Crystal  Space group  Method  Volume [Å³ per atom]
Hg3S2Se  No. 186  r2SCAN+D3(BJ)-ATM  26.9